We ran HSE on Zr2SSeTe2 (space group Imm2, orthorhombic) and found that its formation energy per atom is -1.14 eV atom⁻¹. We ran PET-OMAD-S (machine-learned potential) on TaWNbRu (space group F-43m) and found that its compression modulus is 242 GPa. We ran AM05 on CaPtSiGe2 (space group I4mm, tetragonal) and found that its formation energy per atom is -0.62 eV atom⁻¹. We ran PET-OMat-S (machine-learned potential) on PbZn2CdSe2Te2 (space group Cm, monoclinic) (remark: doubtful: this method may have relaxed the cell to another structure than the given one; without LO-TO splitting) and found that its highest optical phonon frequency at Γ is 208 1/cm.